Q: What does DFT-PBEsol give for Br solute atom at the [1-10]-axis Σ3 symmetric tilt CSL boundary on the (111) plane of bcc Mo (area per solute atom of 0.69 nm²) (remark: the same calculation in r2SCAN missed its lab check)?
A: The solute segregation energy to the lowest-energy site from a substitutional site in bulk Mo (negative if bound) is -0.94 eV.

Q: What does DFT (r2SCAN) give for zinc segregated at the Mo(110)∥Si-terminated 3C-SiC(111) coincidence interface (on the highest-compression Mo site, 1 solute per 0.84 nm², 6:5 surface-cell ratio, 19.5° in-plane rotation, SiC under 2.3% and 0.2% strain) (remark: not checked against measurements; an idealized interface, with no sites tried inside the SiC)?
A: The segregation energy ΔE_seg from a bulk Mo substitutional site (negative if bound) is 0.05 eV.

Task: estimate the DFT (r2SCAN) result for Hf at the coincidence interface of Mo(110) with TiN(001) (one solute atom per 0.84 nm², matched at 12:10 surface cells, rotated by 26.2°, TiN strained by -1.9% and -4.1%) (remark: not checked against measurements; an idealized interface, with no sites tried inside the TiN).
Answer: solute segregation energy to the lowest-energy site from a substitutional site in bulk Mo (negative if bound) -0.55 eV

Q: What does DFT-PBEsol give for Cr at the coincidence interface of Mo(110) with Ta-terminated WC-type TaN(0001) (one solute atom per 1.05 nm², matched at 15:14 surface cells, rotated by 0.4°, TaN strained by 1.4% and -0.7%) (remark: not checked against measurements; an idealized interface, with no sites tried inside the TaN)?
A: The solute segregation energy to the lowest-energy site from a substitutional site in bulk Mo (negative if bound) is -0.01 eV.